Simulation summary

CoPt<sub>2</sub>Ni<sub>3</sub>GeSi<sub>5</sub> (space group Pmm2, No. 25)
functional: DFT-r2SCAN
density: 9.129 g/cm³
mean distance to the nearest neighbour: 2.310 Å
lattice constant a: 3.235 Å
lattice constant b: 3.264 Å
lattice constant c: 14.44 Å
mean distance from the Pt site to its 12 nearest neighbours: 2.727 Å

BaAgLiSe<sub>2</sub> (space group Cmme, No. 67)
functional: TM
volume: 24 Å³ per atom

Ba<sub>2</sub>Y<sub>2</sub>Sn<sub>2</sub>O (space group I4/mmm, No. 139)
functional: LAK
remark: doubtful: it includes the strain energy of another functional's geometry
energy of formation: -1.5 eV per atom

Ni4IrCu2 (space group C2/m)
functional: PET-OMat-S (machine-learned potential)
bulk modulus: 194 GPa

RePd<sub>5</sub>Ge (space group P4/mmm, No. 123), at the lattice parameters of RePd<sub>5</sub>Si
functional: DFT-r2SCAN
mean distance to the nearest neighbour: 2.552 Å
mean distance from the Ge site to its 8 nearest neighbours: 2.472 Å

D03 Cu<sub>3</sub>Al, +1.5% equibiaxial strain in (110), other strain components zero
functional: DFT-PBEsol
density of states within about 0.2 eV of the Fermi level: 0.270 states/eV per atom
mean Fermi velocity: 11.72 10⁵ m/s
energy relative to the unstrained cell: 5.401 meV/atom
mean in-plane stress, positive in tension: 4.993 GPa

HfZr<sub>3</sub>Pb<sub>2</sub>As<sub>2</sub> (space group P3m1, No. 156), at the lattice parameters of HfZr<sub>3</sub>Sb<sub>2</sub>As<sub>2</sub>
functional: DFT-PBEsol
bulk modulus: 122 GPa

In3GaP3Sb (space group Cm), -1.5% uniaxial strain along [010]
functional: DFT-HSE06
calculated band gap: 0.2 eV

C<sub>10</sub>H<sub>4</sub>F<sub>2</sub>O<sub>2</sub>Te (space group Pnma, No. 62)
functional: r²SCAN+D3(BJ)
energy of formation: -0.3 eV per atom

CoNi<sub>4</sub> (space group I4/mmm, No. 139)
functional: r²SCAN+rVV10
density of states within about 0.2 eV of the Fermi level: 1.033 states/eV per atom
spin polarisation near the Fermi level: -74.75 %
largest spin moment on one atom: 1.966 μB
orbital moment of the most magnetic element: 0.086 μB

Zr2MnZn (space group P4/mmm), at 5 GPa
functional: r²SCAN+rVV10
density of states within about 0.2 eV of the Fermi level: 0.712 states/eV per atom
mean Fermi velocity: 3.532 10⁵ m/s

ScCu2O4 (space group I41/a)
functional: MACE-MPA-0 (machine-learned potential)
shear modulus (Hill average): 62.14 GPa
Young's modulus (Hill average): 166.0 GPa
elastic constant C11: 256.1 GPa
elastic constant C12: 123.1 GPa
elastic constant C13: 108.0 GPa
elastic constant C33: 330.6 GPa

C<sub>5</sub>H<sub>5</sub>NTe<sub>3</sub> (space group P-1, No. 2)
functional: PET-OMat-S+D3(BJ) (machine-learned potential)
energy of formation: 0.3 eV per atom

B7P3As2Sb2 (space group R3m)
functional: DFT-r2SCAN
remark: doubtful: the gap is so narrow that the bands may be inverted
mean electron mass: 0.34 electron masses

In5GaAs2Sb4 (space group Pm), +1% uniaxial strain along [010]
functional: DFT-r2SCAN
volume: 26 Å³ per atom

CrRh<sub>2</sub>Pb (space group I4/mmm, No. 139)
functional: DFT-PBEsol
volume: 15 Å³ per atom